Relaxed structures from a DFT study of a vacancy of O in MgO (Fm-3m)

They can include metastable forms and reference structures, such as a clean host or a free molecule. Learned potentials proposed many of the starting structures, and made any amorphous part.

A periodic cell (Mg80O79), relaxed in HSE06:
159
Lattice="4.2038 8.4076 -8.4076 8.4076 8.4076 4.2038 8.4076 -8.4076 4.2038" pbc="T T T"
Mg 4.204 6.309 -6.308
O 6.306 6.307 -6.306
Mg 6.306 8.408 -6.306
O 8.41 2.102 -4.203
Mg 10.51 2.102 -4.203
O 12.609 2.102 -4.202
Mg 4.204 4.22 -4.204
O 6.313 4.211 -4.204
Mg 8.411 4.206 -4.204
O 10.51 4.204 -4.204
O 4.204 6.308 -4.204
Mg 6.308 6.309 -4.204
O 8.409 6.307 -4.204
Mg 10.51 6.306 -4.204
O 6.306 8.408 -4.204
Mg 8.408 8.408 -4.204
O 10.51 8.408 -4.205
O 8.406 10.509 -4.206
Mg 10.508 10.509 -4.208
O 10.51 12.611 -4.205
Mg 6.305 0 -2.102
O 8.409 0 -2.101
Mg 10.51 0 -2.102
O 12.611 0.001 -2.102
O 2.095 2.102 -2.095
Mg 4.204 2.102 -2.086
O 6.313 2.102 -2.095
Mg 8.411 2.102 -2.099
O 10.51 2.102 -2.101
Mg 12.611 2.102 -2.102
O 14.712 2.102 -2.102
O 4.204 4.211 -2.095
Mg 6.305 4.203 -2.102
O 8.409 4.204 -2.101
Mg 10.51 4.204 -2.102
O 12.611 4.203 -2.102
Mg 14.713 4.204 -2.102
O 6.306 6.307 -2.102
Mg 8.408 6.306 -2.102
O 10.509 6.304 -2.102
Mg 12.611 6.302 -2.104
O 14.714 6.304 -2.102
Mg 6.306 8.408 -2.102
O 8.407 8.408 -2.103
Mg 10.51 8.408 -2.102
O 12.612 8.4 -2.109
Mg 14.713 8.408 -2.101
Mg 8.404 10.509 -2.105
O 10.503 10.509 -2.109
Mg 12.612 10.509 -2.118
O 14.721 10.509 -2.109
Mg 10.51 12.611 -2.102
O 12.612 12.618 -2.109
Mg 14.713 12.611 -2.101
O 10.503 -4.197 0
Mg 6.305 -2.101 0
O 8.406 -2.1 0
Mg 10.507 -2.098 0
Mg 0 0 -0.001
O 2.101 0 0.001
Mg 4.203 -0.003 0.004
O 6.305 0 0.001
Mg 8.407 0 0
O 10.51 0.001 0
Mg 12.611 0.001 0
Mg 2.099 2.102 0.003
O 4.203 2.102 0.002
Mg 6.308 2.102 0.004
O 8.409 2.102 0.002
Mg 10.51 2.102 0.001
O 12.611 2.102 0
Mg 14.713 2.102 -0.001
Mg 4.203 4.206 0.004
O 6.306 4.204 0.001
Mg 8.407 4.203 0
O 10.51 4.203 0
Mg 12.611 4.203 0
O 14.713 4.203 0
Mg 16.816 4.203 0
Mg 6.305 6.305 0
O 8.406 6.304 0
Mg 10.507 6.302 0
O 12.611 6.303 0
Mg 14.716 6.302 0
O 16.817 6.304 0
Mg 18.918 6.305 0
Mg 8.404 8.405 0
O 10.503 8.401 0
Mg 12.611 8.391 0
O 14.72 8.401 0
Mg 16.819 8.405 0
O 18.917 8.408 0
Mg 10.493 10.509 0
Mg 14.729 10.509 0
O 4.205 -4.204 2.102
Mg 6.306 -4.203 2.102
O 8.406 -4.204 2.102
Mg 10.51 -4.204 2.101
Mg 4.204 -2.103 2.102
O 6.306 -2.102 2.102
Mg 8.408 -2.103 2.101
O 10.509 -2.101 2.102
Mg 12.611 -2.098 2.104
O 4.204 0 2.102
Mg 6.306 -0.001 2.102
O 8.408 0 2.101
Mg 10.51 0 2.102
O 12.612 0.001 2.102
Mg 4.203 2.102 2.102
O 6.306 2.102 2.102
Mg 8.408 2.102 2.102
O 10.51 2.102 2.102
Mg 12.612 2.102 2.101
O 14.713 2.102 2.101
O 4.204 4.204 2.102
Mg 6.306 4.205 2.102
O 8.408 4.204 2.102
Mg 10.51 4.204 2.102
O 12.612 4.203 2.102
Mg 14.713 4.204 2.102
O 16.814 4.204 2.101
O 6.306 6.306 2.102
Mg 8.408 6.306 2.101
O 10.509 6.304 2.102
Mg 12.611 6.302 2.104
O 14.713 6.304 2.102
Mg 16.815 6.306 2.102
O 18.917 6.307 2.102
O 8.406 8.408 2.102
Mg 10.51 8.408 2.101
O 12.611 8.4 2.109
Mg 8.408 -4.204 4.203
O 10.509 -4.204 4.205
O 8.408 -2.104 4.202
Mg 10.51 -2.102 4.204
O 12.611 -2.1 4.206
Mg 8.408 -0.003 4.2
O 10.51 0 4.203
Mg 12.611 0 4.204
O 14.713 0 4.204
O 8.408 2.102 4.201
Mg 10.512 2.102 4.2
O 12.614 2.102 4.202
Mg 14.713 2.102 4.203
O 16.813 2.102 4.203
Mg 8.408 4.206 4.2
O 10.51 4.204 4.203
Mg 12.611 4.203 4.204
O 14.713 4.204 4.204
Mg 16.812 4.206 4.203
O 8.408 6.308 4.202
Mg 10.51 6.306 4.204
O 12.611 6.304 4.206
Mg 12.611 -2.101 6.306
O 12.613 0 6.306
Mg 14.713 -0.001 6.306
Mg 12.615 2.102 6.304
O 14.713 2.102 6.306
Mg 16.811 2.102 6.308

A periodic cell (Mg80O79, charge +2), relaxed in HSE06:
159
Lattice="4.2038 8.4076 -8.4076 8.4076 8.4076 4.2038 8.4076 -8.4076 4.2038" pbc="T T T"
O 6.305 6.357 -6.359
Mg 4.207 6.306 -6.308
Mg 6.305 8.408 -6.106
O 8.397 2.107 -4.202
Mg 10.477 2.119 -4.205
O 2.108 4.198 -4.2
Mg 4.204 4.204 -4.204
O 6.3 4.21 -4.208
Mg 8.403 4.206 -4.204
O 10.513 4.198 -4.21
Mg 12.595 4.238 -4.206
O 4.215 6.313 -4.212
Mg 6.304 6.289 -4.171
O 8.397 6.312 -4.215
Mg 10.505 6.306 -4.209
O 6.305 8.408 -4.156
Mg 8.42 8.408 -4.176
O 10.497 8.408 -4.218
O 8.397 10.503 -4.215
Mg 10.505 10.509 -4.209
O 10.513 12.617 -4.21
Mg 12.595 12.578 -4.206
O 12.666 0 -2.157
O 14.713 2.051 -2.155
O 8.408 0 -2.102
Mg 10.482 0 -2.09
Mg 4.201 2.102 -2.1
O 6.295 2.095 -2.091
Mg 8.408 2.106 -2.102
O 10.521 2.095 -2.113
Mg 12.614 2.102 -2.105
O 4.197 4.197 -2.093
Mg 6.306 4.202 -2.097
O 8.408 4.204 -2.102
Mg 10.51 4.202 -2.107
O 12.619 4.197 -2.111
Mg 14.711 4.237 -2.086
O 6.308 6.3 -2.091
Mg 8.408 6.302 -2.102
O 10.508 6.3 -2.113
Mg 12.609 6.311 -2.109
O 14.708 6.312 -2.095
Mg 16.808 6.311 -2.1
O 8.408 8.408 -2.102
Mg 10.511 8.408 -2.121
O 12.609 8.408 -2.11
Mg 14.711 8.408 -2.105
O 16.808 8.408 -2.1
Mg 8.408 10.514 -2.102
O 10.508 10.515 -2.113
Mg 12.609 10.505 -2.109
O 14.708 10.503 -2.095
Mg 16.808 10.505 -2.1
Mg 10.51 12.614 -2.107
O 12.619 12.618 -2.111
Mg 14.711 12.578 -2.086
O 2.103 2.051 -2.049
Mg 6.338 -2.119 0.001
O 8.419 -2.107 -0.002
Mg 10.515 -2.101 -0.004
Mg 4.404 0 0.001
O 6.354 0 0.001
Mg 8.427 0 0.001
O 10.524 0 -0.013
Mg 12.597 0 0.032
O 4.151 2.051 0
Mg 6.338 2.119 0.001
O 8.419 2.107 -0.002
Mg 10.515 2.101 -0.004
O 12.622 2.095 -0.008
Mg 14.712 2.119 0.032
Mg 2.102 2.305 0
Mg 4.22 4.238 0.002
O 6.302 4.198 0.006
Mg 8.412 4.206 0
O 10.515 4.21 0.003
Mg 12.611 4.204 0
O 14.708 4.198 -0.004
Mg 16.811 4.202 0
Mg 6.31 6.306 0.005
O 8.419 6.312 0.011
Mg 10.511 6.289 -0.033
O 12.601 6.313 0.008
Mg 14.708 6.306 0.004
O 16.804 6.3 0.002
Mg 18.885 6.289 -0.002
Mg 8.396 8.408 -0.028
O 10.511 8.408 -0.048
Mg 12.626 8.408 -0.032
O 14.699 8.408 0.013
Mg 16.796 8.408 -0.002
O 18.869 8.408 -0.001
Mg 20.819 8.408 -0.001
Mg 10.511 10.526 -0.033
O 12.601 10.503 0.008
Mg 14.708 10.509 0.004
Mg 10.511 8.408 1.902
O 4.149 0 2.048
Mg 6.306 -4.204 2.102
O 8.417 -4.21 2.109
Mg 10.512 -4.17 2.086
Mg 4.201 -2.102 2.099
O 6.298 -2.095 2.091
Mg 8.415 -2.097 2.1
O 10.515 -2.095 2.095
Mg 12.614 -2.097 2.109
Mg 6.338 0 2.116
O 8.415 0 2.099
Mg 10.512 0 2.104
O 12.614 0 2.109
Mg 14.712 0 2.121
Mg 4.201 2.102 2.099
O 6.298 2.095 2.091
Mg 8.415 2.097 2.1
O 10.515 2.095 2.095
Mg 12.614 2.097 2.109
O 14.715 2.107 2.113
O 4.195 4.197 2.094
Mg 6.306 4.204 2.102
O 8.417 4.21 2.109
Mg 10.512 4.17 2.086
O 12.604 4.21 2.111
Mg 14.713 4.206 2.106
O 16.815 4.204 2.102
O 6.314 6.312 2.113
Mg 8.41 6.306 2.104
Mg 12.609 6.305 2.104
O 14.702 6.312 2.113
Mg 16.815 6.302 2.102
O 18.928 6.312 2.091
Mg 14.741 8.408 2.09
O 10.51 6.357 2.155
O 8.463 8.408 2.156
O 12.557 8.408 2.157
O 8.461 -6.357 4.203
O 10.51 -4.153 4.204
O 8.401 -2.095 4.198
Mg 10.51 -2.079 4.204
O 12.618 -2.095 4.209
Mg 8.41 0 4.201
O 10.51 0 4.204
Mg 12.609 0 4.206
O 14.726 0 4.218
O 8.401 2.095 4.198
Mg 10.51 2.079 4.204
O 12.618 2.095 4.209
Mg 14.718 2.101 4.209
O 16.826 2.095 4.215
O 10.51 4.153 4.204
Mg 12.628 4.17 4.206
O 14.71 4.21 4.209
Mg 16.82 4.202 4.204
Mg 10.51 6.103 4.204
O 8.461 6.357 4.203
O 12.559 6.357 4.204
Mg 14.682 0 6.291
O 14.721 2.095 6.316
Mg 16.818 2.102 6.308
O 12.602 4.21 6.298

A periodic cell (Mg80O79), relaxed in HSE06:
159
Lattice="4.2038 8.4076 -8.4076 8.4076 8.4076 4.2038 8.4076 -8.4076 4.2038" pbc="T T T"
Mg 4.205 6.306 -6.307
O 6.306 6.299 -6.299
Mg 6.306 8.408 -6.29
O 8.415 8.408 -6.299
O 8.408 2.102 -4.205
Mg 10.506 2.104 -4.205
O 12.605 2.109 -4.204
O 2.102 4.206 -4.206
Mg 4.204 4.204 -4.204
O 6.306 4.202 -4.202
Mg 8.408 4.205 -4.204
O 10.508 4.206 -4.204
O 4.204 6.306 -4.203
Mg 6.306 6.303 -4.201
O 8.408 6.306 -4.203
Mg 10.509 6.306 -4.204
O 6.306 8.408 -4.202
Mg 8.41 8.408 -4.201
O 10.512 8.408 -4.202
O 8.408 10.51 -4.203
Mg 10.509 10.509 -4.204
O 10.508 12.61 -4.204
O 12.605 14.706 -4.204
Mg 6.31 0 -2.104
O 8.408 0 -2.102
Mg 10.506 0 -2.1
O 12.605 0 -2.096
O 2.103 2.109 -2.109
Mg 4.204 2.102 -2.102
O 6.307 2.102 -2.102
Mg 8.408 2.103 -2.102
O 10.509 2.102 -2.103
Mg 12.612 2.102 -2.103
O 14.714 2.109 -2.096
O 4.205 4.205 -2.103
Mg 6.306 4.203 -2.102
O 8.408 4.204 -2.102
Mg 10.51 4.203 -2.103
O 12.612 4.205 -2.102
Mg 14.714 4.208 -2.1
O 6.306 6.306 -2.102
Mg 8.408 6.305 -2.102
O 10.51 6.306 -2.103
Mg 12.612 6.306 -2.102
O 14.714 6.306 -2.103
Mg 6.305 8.408 -2.102
O 8.408 8.408 -2.102
Mg 10.511 8.408 -2.103
O 12.613 8.408 -2.103
Mg 14.715 8.408 -2.103
Mg 8.408 10.51 -2.102
O 10.51 10.51 -2.103
Mg 12.612 10.51 -2.102
O 14.714 10.509 -2.103
Mg 10.51 12.612 -2.103
O 12.612 12.61 -2.102
Mg 14.714 12.608 -2.1
Mg 6.31 -2.104 0
O 8.408 -2.102 0
Mg 10.51 -2.101 -0.001
Mg 4.22 0 0
O 6.309 0 0
Mg 8.408 0 0
O 10.508 0 0.001
Mg 12.609 0 0.003
Mg 2.102 2.118 -0.001
O 4.211 2.109 0
Mg 6.31 2.104 0
O 8.408 2.102 0
Mg 10.51 2.102 -0.001
O 12.611 2.102 0
Mg 14.713 2.104 0.003
Mg 4.207 4.208 0
O 6.308 4.206 -0.001
Mg 8.409 4.205 -0.001
O 10.51 4.202 -0.002
Mg 12.612 4.204 -0.001
O 14.714 4.206 0.001
Mg 16.815 4.203 -0.001
Mg 6.307 6.306 -0.001
O 8.408 6.306 -0.002
Mg 10.51 6.303 -0.004
O 12.612 6.306 -0.002
Mg 14.714 6.306 0
O 16.815 6.306 -0.001
Mg 18.914 6.303 -0.001
Mg 8.406 8.408 -0.004
O 10.51 8.408 -0.003
Mg 12.615 8.408 -0.004
O 14.716 8.408 -0.002
Mg 16.815 8.408 -0.001
O 18.915 8.408 -0.001
Mg 21.004 8.408 -0.001
Mg 10.51 10.512 -0.004
O 12.612 10.51 -0.002
Mg 14.714 10.509 0
O 4.204 -4.205 2.102
Mg 6.306 -4.204 2.101
O 8.408 -4.203 2.101
Mg 10.51 -4.2 2.099
Mg 4.204 -2.101 2.101
O 6.307 -2.102 2.102
Mg 8.408 -2.102 2.101
O 10.51 -2.101 2.101
Mg 12.612 -2.102 2.101
Mg 6.31 0 2.104
O 8.408 0 2.102
Mg 10.509 0 2.102
O 12.611 0 2.101
Mg 4.204 2.102 2.101
O 6.307 2.102 2.102
Mg 8.408 2.102 2.101
O 10.51 2.101 2.101
Mg 12.612 2.102 2.101
O 14.714 2.102 2.102
O 4.204 4.205 2.102
Mg 6.306 4.204 2.101
O 8.408 4.203 2.101
Mg 10.51 4.2 2.099
O 12.612 4.203 2.101
Mg 14.714 4.204 2.102
O 16.816 4.204 2.101
O 6.305 6.306 2.101
Mg 8.409 6.306 2.102
O 10.51 6.299 2.094
Mg 12.611 6.306 2.102
O 14.715 6.306 2.102
Mg 16.816 6.305 2.101
O 18.916 6.306 2.101
O 8.401 8.408 2.094
Mg 10.51 8.408 2.085
O 12.619 8.408 2.095
Mg 8.406 -4.2 4.203
O 10.51 -4.201 4.203
O 8.408 -2.101 4.204
Mg 10.51 -2.101 4.203
O 12.612 -2.101 4.203
Mg 8.409 0 4.204
O 10.51 0 4.203
Mg 12.611 0 4.202
O 14.712 0 4.201
O 8.408 2.101 4.204
Mg 10.51 2.101 4.203
O 12.612 2.101 4.203
Mg 14.714 2.102 4.203
O 16.816 2.102 4.202
Mg 8.406 4.2 4.203
O 10.51 4.201 4.203
Mg 12.614 4.2 4.203
O 14.716 4.202 4.203
Mg 16.816 4.203 4.203
Mg 10.51 6.29 4.203
O 12.619 6.299 4.203
Mg 12.612 -2.102 6.305
O 12.612 0 6.304
Mg 14.71 0 6.302
Mg 12.612 2.102 6.305
O 14.713 2.102 6.305
Mg 16.816 2.101 6.306
